## amorphous SiO₂ surface with 4.1 OH groups per nm², band of the antisymmetric Si-O stretch of OH bonded to Si (mixed with the bend of OH bonded to Si; one mode per cell) at the reacting site after the step O-H* + SiMe3Cl → O-SiMe3* + HCl, 1.5 nm² cell
DFT-PBEsol results
remark: one small patch, and a learned potential made the glass; the product may have lower forms
mean bond length ⟨r⟩ of the stretching bonds: 1.613 angstrom